## cubic Ti6Ga2C (space group Fm-3m, No. 225), no spin
r2SCAN results
ΔH_f: -0.49 eV atom⁻¹